Computed values

Li2Ti2CoIrGe2 in P-4m2; DFT-r2SCAN; E_form: -0.65 eV atom⁻¹
Cu2RhF6 in Pnnm; DFT-r2SCAN; E_form: -1.67 eV atom⁻¹
AgCuO4Sc2 in P-6m2; DFT-r2SCAN; E_form: -2.54 eV atom⁻¹
Ba3Co2RuO9 in Cm; r²SCAN+U; E_form: -2.06 eV atom⁻¹
MnPt3Ti2 in P4/mmm; DFT-r2SCAN; E_form: -0.92 eV atom⁻¹
Al4CuRh2 in P4/mmm; DFT-r2SCAN; E_form: -0.70 eV atom⁻¹
Ir5Nb4Ru4 in I4/m; DFT-r2SCAN; E_form: -0.42 eV atom⁻¹
CrNpO6Y in P-31c; r²SCAN+U; E_form: -3.07 eV atom⁻¹
Cl6K3La in P21/c; r²SCAN+rVV10; E_form: -2.50 eV atom⁻¹
Cu2SSeSr in Cmcm; DFT-r2SCAN; E_form: -1.01 eV atom⁻¹
Ba2O4Sb in I4/mmm; DFT-r2SCAN; E_form: -2.37 eV atom⁻¹
Fe3MgP4Ru3 in P-6m2; DFT-r2SCAN; E_form: -0.45 eV atom⁻¹
Ga2PdSr8 in C2/m; r²SCAN+rVV10; E_form: -0.26 eV atom⁻¹
PdRh2Zn3Zr3 in P-62m; DFT-r2SCAN; E_form: -0.68 eV atom⁻¹
iodine dioxide in P21/c; r²SCAN+rVV10; E_form: -0.26 eV atom⁻¹
InNSr2 in Cmcm; r²SCAN+rVV10; E_form: -0.68 eV atom⁻¹